DFT results

| Compound | Symmetry | Functional | Electron band mass [m₀] |
|---|---|---|---|
| sodium gold bismuth phosphide Na4Au2BiP | Amm2 | DFT-r2SCAN | 0.19 |
| Ba1 H6 N3 Rb1 | C2/c | DFT-r2SCAN | 0.47 |